At the HSE06+D3(BJ) level, LaLuO2Bi2S4 in Imma, No. 74 (remark: doubtful: it includes the strain energy of another functional's geometry) shows an energy of mixing from LuOBiS2 and LaOBiS2 in the P4/nmm structure of 6.614 meV/atom.